Computed values

Within r²SCAN, Sr2Zn2Al in C2/m is found to have a magnetisation of 0.019 T and a spin polarisation at Fermi level of 3 %. TlMn2Se4 in P2/m was studied in r2SCAN+rVV10, where its magnetisation equals 0.46 T and its spin polarisation at Fermi level equals 100 %. La2Mn3Sb3O14 in C2/m was studied in r2SCAN+U, where its magnetisation equals 0.17 T. Within r²SCAN, NiCr2S4 in Fd-3m is found to have a magnetisation of 0.40 T and a spin polarisation at Fermi level of 95 %.